DFT results

According to DD-RSH-CAM, interstitial O in trigonal Te (P3121) has a dNN(O–Te) at q = 0 of 1.95 angstrom.
At the r2SCAN+rVV10 level, a regular Si-O bond near the interface of HfO2/SiO2 on Si(001) (1.7 Å into the amorphous SiO2 from interface 1, the upper (001) face of Si against SiO2, total charge 0, reaction: among the atoms of Si-O + H2, a step that breaks Hf-H and H-H and forms O-H and Si-H) (remark: one path at one site in one model; a more direct path may be much lower; not checked against measurements) shows an Ea (forward) of 2.98 eV and a reverse barrier of 0.97 eV.